Compound	Space group	Method	Electron polaron coupling constant α	Polaron binding energy E_pol (electron) [meV]	e⁻ polaron eff. mass [m_0]	Dimensionless Fröhlich hole–phonon coupling constant	Hole polaron binding energy [meV]	Hole polaron effective mass [m_0]
BeCN2	Cm	r²SCAN+rVV10 and r²SCAN	1.18	142	1.4	1.33	152	1.5